DFT results

compound  space group  case  experiment  theory  remark  result
rubidium graphite  P6/mmm, hexagonal  -3% biaxial strain in the (0001) plane  -  DFT-PBE  doubtful  lattice constant c 6.322 Å; crystallographic density Dx 2.367 g cm⁻³; shortest Rb–X distance (X in the first shell) 3.454 Å; longest Rb bond length in the first coordination shell 3.454 Å; lattice strain Δd/d0 of the (0001) planes 8.393 %
MnIrGa2  P4/mmm, tetragonal  +0.5% uniaxial strain along [100]  -  DFT-PBEsol  -  lattice constant c 6.457 Å; crystallographic density Dx 11.98 g cm⁻³; mean NN distance 2.595 Å; shortest Ir–X distance (X in the first shell) 2.607 Å; longest Ir bond length in the first coordination shell 3.228 Å; mean transverse strain ε_trans -0.164 %
Ta3AlC2 MAX phase  -  +1.2% biaxial strain in the (10-10) plane  unstrained Ta3AlC2 (P63/mmc): a = 3.09, c = 19.16 Å, density 12.2 g/cm³ (theoretical density from lattice parameters)  DFT-PBE  -  lattice constant c 19.49 Å; crystallographic density Dx 12.09 g cm⁻³; mean NN distance 2.314 Å; shortest Al–X distance (X in the first shell) 2.897 Å; longest Al bond length in the first coordination shell 3.138 Å; lattice strain Δd/d0 of the (10-10) planes -0.669 %
Li7NbO6  R3, rhombohedral  +1% biaxial strain in the (10-10) plane  -  DFT-PBEsol  -  lattice constant c 14.67 Å; crystallographic density Dx 3.041 g cm⁻³; mean NN distance 1.924 Å; shortest O–X distance (X in the first shell) 1.865 Å; longest O bond length in the first coordination shell 2.093 Å; lattice strain Δd/d0 of the (10-10) planes -0.770 %